First-principles data

Compound	Space group	Case	Method	Remark	Result
tetragonal rutile SnO2	-	Hf-on-Sn substitution	r2SCAN	this charge state isn't settled	nearest-neighbour Hf–O distance, charge state +1 1.98 Å; distance of the Hf atom from the lattice site, charge +1 0.17 Å
trigonal LiNbO3	-	Hf-on-Nb substitution	DD-RSH-CAM	-	nearest-neighbour Hf–O distance, charge state +3 1.92 Å; distance of the Hf atom from the lattice site, charge +3 0.36 Å; nearest-neighbour Hf–O distance, charge state -1 2.00 Å; distance of the Hf atom from the lattice site, charge -1 0.05 Å
alpha-Ga2O3	R-3c	Hf on Ga's site	DD-RSH-CAM	-	nearest-neighbour Hf–O distance, charge state +1 2.00 Å; distance of the Hf atom from the lattice site, charge +1 0.03 Å
Dy2O3	Ia-3	Hf on Dy's site, on the 8a site with 6 O neighbours at a mean 2.28 Å	HSE06	this charge state isn't settled	nearest-neighbour Hf–O distance, charge state +1 2.11 Å; distance of the Hf atom from the lattice site, charge +1 0.00 Å; nearest-neighbour Hf–O distance, charge state -1 2.11 Å; distance of the Hf atom from the lattice site, charge -1 0.29 Å
sapphire (Al2O3)	-	Hf-on-Al substitution	DD-RSH-CAM	-	nearest-neighbour Hf–O distance, charge state +1 1.97 Å; distance of the Hf atom from the lattice site, charge +1 0.11 Å; nearest-neighbour Hf–O distance, charge state 0 2.02 Å; distance of the Hf atom from the lattice site, charge 0 0.14 Å; nearest-neighbour Hf–O distance, charge state -1 2.03 Å; distance of the Hf atom from the lattice site, charge -1 0.23 Å
LiNbO3-type LiTaO3	-	Hf-on-Li substitution	r2SCAN	-	nearest-neighbour Hf–O distance, charge state +3 2.02 Å; distance of the Hf atom from the lattice site, charge +3 0.02 Å
MgO	Fm-3m	Hf on Mg's site	DD-RSH-CAM	-	nearest-neighbour Hf–O distance, charge state +2 2.07 Å; distance of the Hf atom from the lattice site, charge +2 0.00 Å; nearest-neighbour Hf–O distance, charge state +1 2.09 Å; distance of the Hf atom from the lattice site, charge +1 0.00 Å; nearest-neighbour Hf–O distance, charge state 0 2.20 Å; distance of the Hf atom from the lattice site, charge 0 0.00 Å
anatase (TiO2)	-	Hf-on-Ti substitution	DD-RSH-CAM	this charge state isn't settled	nearest-neighbour Hf–O distance, charge state +2 1.96 Å; distance of the Hf atom from the lattice site, charge +2 0.07 Å; nearest-neighbour Hf–O distance, charge state 0 2.03 Å; distance of the Hf atom from the lattice site, charge 0 0.00 Å
Pb2ZrTiO6	R3m	Hf on Pb's site, on the 3a site with 9 O neighbours at a mean 2.77 Å	DD-RSH-CAM	-	nearest-neighbour Hf–O distance, charge state +2 1.96 Å; distance of the Hf atom from the lattice site, charge +2 0.69 Å; nearest-neighbour Hf–O distance, charge state +1 1.98 Å; distance of the Hf atom from the lattice site, charge +1 0.68 Å
alpha-BeO	-	Hf-on-Be substitution	DD-RSH-CAM	-	nearest-neighbour Hf–O distance, charge state -1 2.01 Å; distance of the Hf atom from the lattice site, charge -1 0.55 Å; nearest-neighbour Hf–O distance, charge state -3 1.97 Å; distance of the Hf atom from the lattice site, charge -3 0.40 Å; nearest-neighbour Hf–O distance, charge state -4 2.00 Å; distance of the Hf atom from the lattice site, charge -4 0.40 Å
orthorhombic ordered Mg0.5Zn0.5O	Pmc21	Hf-on-Zn substitution, atomically ordered alloy	DD-RSH-CAM	this charge state isn't settled	nearest-neighbour Hf–O distance, charge state +2 1.96 Å; distance of the Hf atom from the lattice site, charge +2 0.10 Å
B-Ta2O5	-	Hf-on-Ta substitution	r2SCAN	-	nearest-neighbour Hf–O distance, charge state +1 1.93 Å; distance of the Hf atom from the lattice site, charge +1 0.24 Å; nearest-neighbour Hf–O distance, charge state 0 1.97 Å; distance of the Hf atom from the lattice site, charge 0 0.13 Å
Aurivillius-phase SrBi2Ta2O9	Cmc21	Hf-on-Bi substitution	HSE06	-	nearest-neighbour Hf–O distance, charge state +1 1.95 Å; distance of the Hf atom from the lattice site, charge +1 0.29 Å
rhombohedral Ga1 In1 O4 Zn1	R3m	Hf-on-Ga substitution	DD-RSH-CAM	-	nearest-neighbour Hf–O distance, charge state +1 1.97 Å; distance of the Hf atom from the lattice site, charge +1 0.01 Å
MgAl2O4 spinel	-	Hf-on-Al substitution	r2SCAN	this charge state isn't settled	nearest-neighbour Hf–O distance, charge state 0 2.06 Å; distance of the Hf atom from the lattice site, charge 0 0.01 Å